DFT results

With PBEsol on HSE06 geometries, we obtain for the Al_Ti-V_O associate in rutile TiO₂ (charge 0, spin 1/2, about C1 symmetry, nucleus: Ti with 6 O at 1.91 to 2.01 Å, 3.54 Å from the atom with the most spin) (remark: not checked against measurements) an e²qQ/h of ⁴⁷Ti of 12.2 MHz.